First-principles data

## ordered CdS$_{0.8}$Se$_{0.2}$ in I$\bar{4}$, #82
r²SCAN results
hole effective mass (harmonic mean over directions): 0.325 m_e